First-principles data

Al4AuSc5 (110) surface (P4/mmm, No. 123), d_slab = 7.1 Å / r2SCAN / surface energy σ: 1.38 J m⁻²
NaFrH2 (100) surface (P4/nmm, No. 129), d_slab = 4.5 Å / r2SCAN+SOC / calculated lowest direct bandgap: 3.431 eV